DFT results

LAK on r2SCAN geometries gives an O atom (bonded to 1 In, 1 Ga and 1 Zn; 3.14 Å from the defect) at an O vacancy (charge +2; the missing O was bonded to 3 In and 1 Ga; nearest metals In at 1.7 Å, Ga at 2.5 Å, In at 2.5 Å, In at 2.6 Å and Zn at 3.0 Å) in low-density amorphous InGaZnO₄ (5.53 g/cm³) (remark: such values missed their lab check; a learned potential made the glass; includes a lasting rearrangement of the glass) a NQCC C_Q for ¹⁷O of -4.77 MHz.